$\mathrm{Cu_{Hf}}$ in monoclinic hafnium oxide (charge -1, spin 1, about C1 symmetry, nucleus: O with 1 Cu at 2.12 Å and 3 Hf at 2.13 to 2.23 Å, 2.12 Å from the atom with the most spin) was studied in HSE06 (remark: the ground state is unsure), where its ¹⁷O principal hyperfine coupling constant (smallest in magnitude) equals -13.3 MHz, its intermediate-magnitude principal value of the ¹⁷O hyperfine tensor equals -13.4 MHz, its ¹⁷O HFC principal value A$_{ii}$ (greatest in magnitude) equals -38.9 MHz and its core contribution to the ¹⁷O Fermi contact term equals 6.58 MHz.
Within r2SCAN+rVV10//rev-vdW-DF2, the elementary step CCCCC* + * → CCC* + C2* on Ru(0001) (remark: not checked against measurements) is found to have a reaction energy E$_{rxn}$, non-interacting separate adsorbates of -0.30 eV.
The reaction O-[C3H9Si]* + MoO2Cl2 → O-MoOCl2(O[C3H9Si])* at a full inhibitor layer of hexamethyldisilazane (bound by SiMe3(NHSiMe3) + H* → SiC3H9* + SiC3H11N; 2.8 per nm²) on amorphous SiO$_2$ with 4.1 OH/nm² (1.45 nm² supercell, gas pressure 10 Pa) was studied in transition-state theory on HSE06-D3(BJ)//r2SCAN+rVV10 (remark: not checked against measurements; one patch of a glass that a learned potential made; the slab has a lower form; with estimated vibrations), where its log10 of the surface reaction rate constant relative to the adsorbed state, k in s⁻¹, T = 400 °C equals 0.0.
Within r2SCAN-D4/SMD//B3LYP-D4, water attack on cluster-modeled SiO$_2$ (Si(OH)$_3$-OSi(OH)$_3$) with Si-O bond rupture in aqueous solution (no further explicit waters, etchant at 1 mol/L, associative path) (remark: this method missed its lab check; the change with temperature is unreliable) is found to have a log10(k$_{Eyring}$/s⁻¹) per bond at 80 °C in pure water of -7.1 and a log10(k$_{Eyring}$/s⁻¹) per bond at 160 °C in pure water of -4.4.
Within r2SCAN-D4/SMD//B3LYP-D4, Si-O bond breaking by F⁻(aq) in SiO$_2$ modeled as a Si(OH)$_3$-OSiH$_3$ cluster (3 additional explicit H₂O, etchant at 1 mol L⁻¹, associative reaction path) (remark: this method missed its lab check) is found to have a Gibbs free energy of the reactant complex relative to the separated reactants at 25 °C of -1.6 kJ mol⁻¹, a Gibbs free energy of the first transition state (Si-F bond formation) relative to the separated reactants at 25 °C of 28.1 kJ mol⁻¹, a G$_{rel}$ of the intermediate (adduct, 25 °C, separated reactants as reference) of 21.6 kJ mol⁻¹, a ΔG of TS2 vs. separated reactants (Si–O cleavage, 25 °C) of 47.3 kJ mol⁻¹ and a relative Gibbs energy of the post-reaction complex (25 °C, separated reactants as zero) of 8.4 kJ mol⁻¹.
Within a collision-limit estimate on r2SCAN-D4//PBE0-D3(BJ), the gas-phase reaction HfCl3(OiPr) → HfCl2(OiPr) + Cl (remark: not checked against measurements) is found to have a log10(k∞,max/s⁻¹) at 200 °C of -39.5, a log10(k∞,max/s⁻¹) at 300 °C of -29.7 and a log10(k∞,max/s⁻¹) at 400 °C of -22.8.
Within ωB97M-V/C-PCM//B3LYP-D4, the Si(OH)$_2$(CH$_3$)(OSiH$_3$) + H$_2$O reaction yielding Si(OH)$_3$(CH$_3$) + SiH$_3$(OH) in water (un-ionized molecules at 1 M in pure water, without explicit solvation) (remark: checked against only a few measurements) is found to have a ΔG of reaction (25 °C) of 5.6 kJ mol⁻¹.
The recoil ejection of Br from the surface of hydrogen-terminated silicon (100)-(2×1) with singly capped dimer atoms and 0.8 × 10¹⁴ cm⁻² of bromine in place of hydrogen (topmost Br, bonded to 1 surface Si atom, initial velocity along the outward normal, 1.18 nm² supercell, T = 0 K) was studied in r2SCAN, where its r(Br–Si) of the bond to the substrate prior to the kick equals 2.25 Å and its atoms-in-molecules (AIM) charge on the kicked Br before the impulse equals -0.68 e.
Within harmonic transition-state theory on rev-vdW-DF2, the reaction CH2CHC* → CH2* + CHC* on Co/Si-terminated CoSi(100) (remark: this method missed its lab check on barriers) is found to have a log10(k$_f$/s⁻¹) at 200 °C of -2.0, a log10(k$_f$/s⁻¹) at 300 °C of 0.6, a log10(k$_f$/s⁻¹) at 400 °C of 2.5 and a log10 of the site-normalized backward rate constant in s⁻¹ at unit coverages, 300 °C of 7.0.
Interstitial As in diamond-cubic Ge [Fd-3m] was studied in DD-RSH-CAM (remark: a lower state may be missing; a further charge may be stable; this method missed its lab check), where its highest stable defect charge state equals 1 e and its lowest stable defect charge state equals -1 e.
$\mathrm{O_{i}}$ in c-boron nitride (+1 charge state with 1 unpaired e⁻, excluding scattering by free carriers) was studied in r2SCAN + T-matrix and Boltzmann transport (remark: this method missed its lab check on dopants that give free carriers; the defect's scattering is probably a little low; leaves out scattering by the defect's spin or reorientation), where its threshold defect concentration (10% decrease in lattice thermal conductivity κ$_{lat}$, 300 K) equals 7.4e+18 per cm³ and its threshold defect concentration (50% decrease in lattice thermal conductivity κ$_{lat}$, 300 K) equals 1.3e+20 per cm³.
A $\mathrm{C_{O}}$-$\mathrm{V_{O}}$ pair in HfZrO$_4$ (HZO) [Pc] (polar orthorhombic phase, Hf and Zr in alternate (001) planes, charge +3, spin 1/2, on the O site with 1 Hf and 2 Zr at a mean 2.11 Å and the O site with 2 Hf and 1 Zr at a mean 2.11 Å, about C1 symmetry, nucleus: Zr with 6 O at 2.04 to 2.28 Å and 1 C at 2.27 Å, 2.27 Å from the atom with the most spin) was studied in PBEsol on HSE06 geometries, where its ⁹¹Zr quadrupole coupling constant C$_Q$ equals -62.8 MHz and its atomic spin population (Voronoi partitioning) equals 0.061 electrons.
An In atom (bonded to 5 O; 1.96 Å from the defect) at an O vacancy (charge +2; the missing O was bonded to 2 In and 2 Zn; nearest metals In at 2.0 Å, Zn at 2.5 Å, In at 2.6 Å, Zn at 3.1 Å and Zn at 3.3 Å) in low-density amorphous InGaZnO$_4$ (5.53 g/cm³) was studied in r2SCAN (remark: not checked against measurements; a learned potential made the glass; includes a lasting rearrangement of the glass; without the cell's charged background, about 0.2 eV higher per unit of positive charge; with the core hole its sign may differ), where its ΔE$_B$(In 1s, initial state) with respect to the pristine-film In average equals 0.61 eV and its initial-state In 1s core-level binding energy shift relative to the same atom in the defect-free structure equals 0.26 eV.
the gas-phase dissociative electron attachment e⁻ + ZnMe(NHMe) → ZnMe + NHMe⁻ was studied in PBE0-D3(BJ)//ωB97X-D3(BJ) (remark: not checked against measurements), where its thermochemical reaction threshold ΔE(0 K) equals 2.82 eV.
a stack of MoS2, MoS2 and WS2 (bottom to top) in AbA CaC AcA stacking (sites lettered from the bottom, anions in capitals, strained to a common lattice) was studied in LDA (remark: not checked against measurements), where its valence band maximum with respect to the top-surface vacuum level equals -5.420 eV and its conduction band edge E$_c$ relative to the vacuum level on the upper side equals -4.438 eV.
Within PBEsol on r2SCAN+rVV10 geometries, NaNbO$_3$ perovskite (stress-free, space group Cc, pseudocubic axes a ≤ b ≤ c) (remark: not checked against measurements; functionals give different space groups) is found to have an average Born effective charge of Na along the a axis of 1.10 e, an average Born effective charge of Na along the b axis of 1.10 e, an avg. Na Born effective charge (BEC, cc component) of 1.10 e, an average Born effective charge of Nb along the a axis of 7.57 e, an average Born effective charge of Nb along the b axis of 7.54 e and an avg. Nb Born effective charge (BEC, cc component) of 7.54 e.
Within RPBE, W at the (114)[1$\bar{1}$0] Σ9 STGB of bcc Mo (areal solute density 1.19 atoms/nm²) (remark: the same calculation in r2SCAN missed its lab check; the solute's site lies off the boundary plane) is found to have a segregation energy at the most favorable segregation site, referenced to the lowest-energy bulk Mo site (negative means segregation is favorable) of 0.01 eV.
AlMe2Cl adsorbed on amorphous Si3N4 with 4.3 NH2 and 4.3 NH per nm² (associative (non-dissociative) adsorption at 0.86 nm⁻²) was studied in r2SCAN+rVV10 (remark: not checked against measurements; one small patch, and a learned potential made the glass; the surface is metastable, as it has a lower form), where its energy of adsorption from one-half of an isolated [(CH3)2AlCl]2 molecule equals -1.26 eV.
Within scalar-relativistic CCSD(T), the Ni–Sr pair (neutral atoms, isolated) (lowest-lying state found, measured from the free-atom dissociation limit) (remark: not checked against measurements) is found to have an E$_{int}$ at R = 1.4 Å of 13.95 eV, an E$_{int}$ at R = 1.5 Å of 7.892 eV, an E$_{int}$ at R = 1.6 Å of 4.189 eV, an E$_{int}$ at R = 1.8 Å of 0.645 eV and an E$_{int}$ at R = 2 Å of -0.534 eV.
Within HSE06-D3(BJ)//r2SCAN+rVV10, the reaction MoCl5 → MoCl4* + Cl* at a full inhibitor layer of acetic acid (bound by AcOH + OH* → C2H3O2* + H2O; 5.4 per nm²), less one molecule per cell, on amorphous Al$_2$O$_3$ with 7.2 OH/nm² (A = 1.11 nm² per cell) (remark: not checked against measurements; a structure isn't fully relaxed; from a constrained structure, not a true saddle; one patch of a glass that a learned potential made; the reference layer relaxed to a lower form; the slab has a lower form) is found to have a transition-state level, with the zero of energy at the separated reactants of 1.33 eV, an energy barrier with respect to the adsorbed state of 2.66 eV and a transition-state destabilization by the inhibitor (positive if raised), inhibited minus uninhibited surface at their respective best sites of 3.30 eV.
Within harmonic transition-state theory on optB88-vdW//rev-vdW-DF2, cleavage of fluorine from surface-bound AlHF$_2$, with AlHF and F both staying adsorbed, on RuAl(100) terminated by aluminum (remark: the same calculation in rev-vdW-DF2 missed its lab check on barriers) is found to have a log10(k$_f$/s⁻¹) at 200 °C of 3.4, a log10(k$_f$/s⁻¹) at 300 °C of 5.1, a log10(k$_f$/s⁻¹) at 400 °C of 6.3, a log10 of the site-normalized backward rate constant in s⁻¹ at unit coverages, 300 °C of 8.6 and a base-10 logarithm of the reactive sticking coefficient at 300 °C of 0.0.
Within r2SCAN, calcium- and silicon-codoped wurtzite AlN, with 8.33% and 8.33% of cation sites occupied, respectively ((0001) thin film under +1% biaxial strain, one quasirandom Al$_{40}$Ca$_4$Si$_4$N$_{48}$ supercell, monodomain state) (remark: not checked against measurements) is found to have an elastic constant C$_{11}$ of 338 GPa, an elastic constant C$_{12}$ of 117 GPa, an elastic constant C$_{13}$ of 107 GPa, an elastic constant C$_{33}$ of 308 GPa and an elastic constant C$_{44}$ of 109 GPa.
Within RPBE//rev-vdW-DF2, the reaction AlH(CH$_3$)$_2$F* + TiF$_3$* → Ti(CH$_3$)F$_3$* + AlH(CH$_3$)F* on the Al-terminated Al$_3$Ti(110) surface (remark: this method puts whole depositions too far uphill) is found to have a reaction energy E$_{rxn}$, non-interacting separate adsorbates of -0.36 eV.
the gas-phase reaction NiCl2(PH3) → NiCl2 + PH3 was studied in PBE0-D3(BJ) (remark: this method missed its lab check; a ground state's spin is unsure), where its enthalpy of bond dissociation at 298 K equals 84.3 kJ mol⁻¹ and its ΔrS(298 K, 1 bar) equals 110 J/(mol K).
Within r2SCAN, an In atom (with a share of the trapped electrons; neighbours O at 2.17, 2.19, 2.20 and 2.39 Å; nearest metal In at 2.97 Å; 1.95 Å from the defect) at an O vacancy holding one H (charge -1; as H on metal; the missing O was bonded to 3 In and 1 Zn; nearest metals In at 1.7 Å, In at 2.0 Å, In at 2.3 Å, In at 3.5 Å and In at 3.9 Å) in a-In–Ga–Zn–O with cation ratio In:Ga:Zn = 10:1:1 (remark: a learned potential made the glass; it may ionize in a larger cell; metals trap two of the electrons, and in HSE06 such forms are almost never as stable as charge +1) is found to have an excess s-electron population in the atomic sphere over that of the same atom in the absence of the defect of 0.15.
The reaction GeH2* → GeH* + H* (decomposition of an adsorbed fragment; the group's H moves to a surface Ge atom that is bonded to its site) bridging neighbouring atoms of two dimers in one row (Ge and Ge) on otherwise adsorbate-free Si(001)-(2×1) capped by one monolayer of Ge (A = 2.36 nm² per surface cell) was studied in r2SCAN+rVV10 (remark: the reference surface relaxed to a lower form), where its ZPVE correction to the activation barrier equals -0.10 eV and its zero-point vibrational contribution to the energy of reaction equals -0.02 eV.
layered hexagonal (held flat) Zn0.67Mg0.33O with uncompensated vacancies on 6.25% of the O sites (unstressed, disorder represented by a single Zn$_{32}$Mg$_{16}$O$_{45}$ quasirandom cell) was studied in r2SCAN (remark: the same calculation in HSE06 missed its lab check), where its theoretical E$_{gap}$ (counting any defect levels) equals 1.89 eV.
Within HSE06+rVV10 on r2SCAN+rVV10 geometries, Hf adatom on a free-standing 1H-WSe$_2$ monolayer containing a single top-layer Se vacancy (remark: not checked against measurements; from below, a trap on the path costs more to leave; assumes that the spin changes freely; leaving the opening costs more) is found to have a crossing barrier from the upper face to the lower face, with the landed adatom as initial state of 4.86 eV and an E$_a$ for penetration of the sheet from below, from the landing site of 0.33 eV.
Within RPBE, transgranular (lattice) diffusion of Cu in fcc Au (remark: the same calculation in r2SCAN missed its lab check) is found to have an E$_a$ (diffusion, incl. any defect formation) of 0.79 eV.
Within CCSD(T)//PBE0-D3(BJ), the gas-phase reaction GeCl3(OiPr) → GeCl2(OiPr) + Cl is found to have an enthalpy of bond dissociation at 298 K of 381.2 kJ mol⁻¹.
gaseous Si(CF3)2 (name: bis(trifluoromethyl)silicon) was studied in binary-encounter-Bethe (BEB) theory on Hartree-Fock orbitals with an ωB97M-V threshold (remark: not checked against measurements), where its ⟨σ$_{ion}$ v⟩ for Maxwellian electrons at kT_e = 2 eV equals 1.1e-16 m³/s, its ⟨σ$_{ion}$ v⟩ for Maxwellian electrons at kT_e = 3 eV equals 9.4e-16 m³/s, its ⟨σ$_{ion}$ v⟩ for Maxwellian electrons at kT_e = 5 eV equals 7.1e-15 m³/s and its ⟨σ$_{ion}$ v⟩ for Maxwellian electrons at kT_e = 10 eV equals 4.7e-14 m³/s.
An O atom (bonded to 1 In and 3 Zn; 3.82 Å from the defect) at an O vacancy holding one H (charge -1; as H on metal; the missing O was bonded to 1 In and 3 Zn; nearest metals Zn at 2.0 Å, Zn at 2.1 Å, Zn at 2.4 Å, In at 2.5 Å and Zn at 3.1 Å) in amorphous ternary oxide containing indium and zinc in a mole ratio of 1 to 3 was studied in r2SCAN (remark: such values missed their lab check; a learned potential made the glass; it may ionize in a larger cell; metals trap two of the electrons, and in HSE06 such forms are almost never as stable as charge +1; includes a lasting rearrangement of the glass), where its ¹⁷O NMR quadrupolar coupling parameter C_Q equals 1.42 MHz and its quadrupolar asymmetry parameter η$_Q$ equals 0.16.